Computed values

crystal; case; method; remark; ¹⁷O C_Q [MHz]; EFG tensor asymmetry
amorphous InGaZnO4; "O atom (bonded to 2 In and 1 Ga; 2.62 Å from the defect) at interstitial H (charge -1; as H on metal; nearest metals In at 1.8 Å, Zn at 2.0 Å, In at 2.2 Å, In at 2.7 Å and Zn at 2.8 Å)"; r2SCAN; "such values missed their lab check; a learned potential made the glass; usually not the lowest form at this charge"; 5.52; 0.29